Cd3 Hg1 S2 Te2 (Pm) by r²SCAN → energy of formation -0.52 eV per atom